Computed values

| Crystal | Case | Functional | Remark | Initial-state In 1s binding-energy shift (relative to its element's mean in the defect-free film) [eV] | Initial-state In 1s binding-energy shift (relative to the same atom without the defect) [eV] |
|---|---|---|---|---|---|
| a-In-Ga-O (cation ratio In:Ga = 3:1) | In atom (neighbours O at 2.16, 2.17, 2.20, 2.27, 2.33 and 2.33 Å; nearest metal In at 3.31 Å; 2.8 Å from the defect) at interstitial H (charge +1; as a hydroxyl; nearest metals In at 2.7 Å, In at 2.7 Å, In at 2.8 Å, Ga at 3.1 Å and In at 3.5 Å) | r²SCAN | not checked against measurements; a learned potential made the glass; without the cell's charged background, about 0.2 eV higher per unit of positive charge; with the core hole its sign may differ | 0.73 | 0.39 |